Computed values

Ag2Al2S3Te in C2, substitutional Cl on the S site (Cl_S) (site 1 of 2), 1 in every 12 substituted; MACE-MPA-0 (machine-learned potential); ΔE_sub: 0.28 eV